First-principles data

1. amorphous InGaZnO$_{4}$, In atom (bonded to 5 O and 1 H; to 6 O without the defect; 2.03 Å from the defect) at an O vacancy holding two H (charge 0; as two H on metals; the missing O was bonded to 2 In, 1 Ga and 1 Zn; nearest metals Ga at 2.1 Å, In at 2.2 Å, Zn at 2.3 Å, In at 2.5 Å and Zn at 3.2 Å): HSE06 on r²SCAN geometries (remark: such values missed their lab check, which had only other elements; a learned potential made the glass) ¹¹⁵In quadrupolar coupling constant C_Q 167 MHz